Simulation summary

Q: What does PBEsol on HSE06 geometries give for a regular Si-Si bond with added F (charge +1; 1.2 Å into the Si from the interface; nearest its centre are F at 0.3 Å, Si at 1.8 Å and Si at 2.0 Å) in a stack of N-incorporated SiO2 on Si(001) (remark: atoms' shifts narrowly missed their lab check; one small model of the interface)?
A: The mean defect-induced chemical shift of the silicon 2p binding energy (initial state, 2 atoms, lower-valued of 2 environments at 3.1 Å from the defect centre) is 0.35 eV, the defect-induced chemical shift of the silicon 2p binding energy (initial state, one atom, higher-valued of 2 environments at 3.1 Å from the defect centre) is 0.56 eV, the defect-induced initial-state Si 2p core-level shift for one atom 3.3 Å from the defect center is 0.47 eV, the defect-induced initial-state Si 2p core-level shift for one atom 3.4 Å from the defect center is 0.48 eV, the defect-induced initial-state Si 2p core-level shift for one atom 3.5 Å from the defect center is 0.49 eV and the defect-induced initial-state N 1s core-level shift for one atom 3.9 Å from the defect center is 0.40 eV.